Computed values

Task: estimate the r2SCAN+rVV10 result for copper aluminium ditelluride (CuAlTe₂) in Pmc2₁.
Answer: total magnetic moment per atom 0.00 μB per atom

Task: estimate the r²SCAN result for Ge₃₂Si₁₆Sn₁₅Tc in P-4 (remark: the magnetic order is undecided).
Answer: total magnetic moment per atom 0.00 μB per atom

Task: estimate the r²SCAN result for Co5Ge in C2/m.
Answer: total magnetic moment per atom 1.40 μB per atom

Task: estimate the HSEsol result for Al₂PbS₂Se₂ in Cccm.
Answer: total magnetic moment per atom 0.00 μB per atom

Task: estimate the r²SCAN result for O₁₅Ti₈ in C2/m (remark: the magnetic order is undecided).
Answer: total magnetic moment per atom 0.02 μB per atom

Q: What does HSE06 give for CaLi₃N₄PSr in P2₁/m?
A: The total magnetic moment per atom is 0.00 μB per atom.

Q: What does r²SCAN give for Be₄MgN₃ in P-31m?
A: The total magnetic moment per atom is 0.00 μB per atom.

Q: What does r2SCAN+rVV10 give for Ir₂KSb₂ in P4/nmm?
A: The total magnetic moment per atom is 0.00 μB per atom.

Task: estimate the PBEsol result for Ge₂SiSn in I-42d.
Answer: total magnetic moment per atom 0.00 μB per atom

Task: estimate the r2SCAN+rVV10 result for Cs₁₂F₁₆HfSiTe₂ in R-3m.
Answer: total magnetic moment per atom 0.00 μB per atom

Q: What does r2SCAN+rVV10 give for GaI₆InMg₂ in P2₁/m?
A: The total magnetic moment per atom is 0.00 μB per atom.

Task: estimate the r2SCAN+rVV10 result for CuNi₂Sn₃Zr₃ in Imm2.
Answer: total magnetic moment per atom 0.00 μB per atom